With r2SCAN+D3(BJ), we obtain for a Li$_{2}$Mg(100) slab (Cmcm) (7.3 Å thick) a N(E) within ~0.2 eV of E$_{F}$ of 0.614 states/eV per atom.
With revPBE, we obtain for a (010) film of FeSb2 (about 10 Å thick, with As for the outermost Sb) a N(E) within ~0.2 eV of E$_{F}$ of 0.747 states/eV per atom, a spin polarisation near the Fermi level of -44.42 % and a maximum local spin moment of 2.105 μB.
Calculations on a (111) film of La3Mg (about 12 Å thick) with PBE yield a N(E) within ~0.2 eV of E$_{F}$ of 1.436 states/eV per atom.
Calculations on a L12 MnZn$_{3}$(111) slab (8.8 Å thick) with LDA (remark: not the ground state) yield a N(E) within ~0.2 eV of E$_{F}$ of 0.542 states/eV per atom and a maximum local spin moment of 3.978 μB.
Calculations on an AlInNSb(11-20) slab (P3m1) (5.8 Å thick) with PBEsol (remark: doubtful) yield a N(E) within ~0.2 eV of E$_{F}$ of 0.097 states/eV per atom.
With PBE, we obtain for Al$_{4}$Cu (I4/m) a N(E) within ~0.2 eV of E$_{F}$ of 0.355 states/eV per atom.
Calculations on a thin (001)-oriented layer of nickel monosilicide (around 14 angstroms thick, outermost nickel swapped out for cobalt) with PBEsol yield a N(E) within ~0.2 eV of E$_{F}$ of 0.304 states/eV per atom.
With PBEsol, we obtain for a Mo$_{2}$NbTa$_{2}$W(010) slab (Cmm2) (6.9 Å thick) a N(E) within ~0.2 eV of E$_{F}$ of 0.953 states/eV per atom.
Calculations on a Si$_{4}$TaW(100) slab (C2/m) (12.0 Å thick) with r2SCAN yield a N(E) within ~0.2 eV of E$_{F}$ of 0.461 states/eV per atom.
Calculations on an AsNi$_{2}$P(11-20) slab (P-6m2) (3.5 Å thick) with PBEsol yield a N(E) within ~0.2 eV of E$_{F}$ of 0.518 states/eV per atom.
Calculations on a (110) film of Au (about 9 Å thick, with Ni for the outermost Au) with PBE yield a N(E) within ~0.2 eV of E$_{F}$ of 1.202 states/eV per atom, a spin polarisation near the Fermi level of -66.29 % and a maximum local spin moment of 0.551 μB.
With PBE, we obtain for a Cu$_{6}$P$_{5}$Sr$_{2}$(101) slab (I4/mmm) (8.1 Å thick) (remark: doubtful) a N(E) within ~0.2 eV of E$_{F}$ of 0.266 states/eV per atom.
With PBEsol, we obtain for a GePt$_{4}$Si(010) slab (C2/m) (6.0 Å thick) a N(E) within ~0.2 eV of E$_{F}$ of 0.333 states/eV per atom.
With PBE+SOC, we obtain for MgAg2 (Immm) a N(E) within ~0.2 eV of E$_{F}$ of 0.282 states/eV per atom and an average v$_{F}$ of 12.73 10⁵ m/s.
With PBEsol, we obtain for a MoN$_{2}$V(10-10) slab (P-3m1) (7.2 Å thick) a N(E) within ~0.2 eV of E$_{F}$ of 0.609 states/eV per atom.
With PBE, we obtain for a GeNi$_{2}$Si(010) slab (P2$_{1}$/m) (5.1 Å thick) a N(E) within ~0.2 eV of E$_{F}$ of 0.508 states/eV per atom.